Crystal, System, Theory, Remark, IR intensity per cell with the field normal to the surface [km/mol]
α-cristobalite SiO2(101) with 4.9 single silanols per nm², "band of the bend of CH bonded to two C and Zr (the 2nd highest in wavenumber of 6 such; one mode per cell) at the reacting site after the step O-SiMe3* + ZrCp(NMe2)3 → O-Zr(C5H5)(NMe2)2* + SiMe3(NMe2) (earlier: SiMe3(NMe2) binds at O-H and loses NMe2 as HNMe2), 1.6 nm² cell", r2SCAN+rVV10, not checked against measurements; the product may have lower forms, 0.0